Calculated properties

amorphous InGaZnO4 of low density (5.53 g/cm³), O atom (bonded to 3 In; to 4 In without the defect; 3.84 Å from the defect) at interstitial H (charge -1; as H on metal; nearest metals In at 1.7 Å, Ga at 2.9 Å, In at 2.9 Å, Ga at 3.4 Å and Ga at 3.5 Å) by LAK on r2SCAN geometries (remark: such values missed their lab check; a learned potential made the glass; usually not the lowest form at this charge; includes a lasting rearrangement of the glass) => quadrupole coupling C_Q of ¹⁷O 3.96 MHz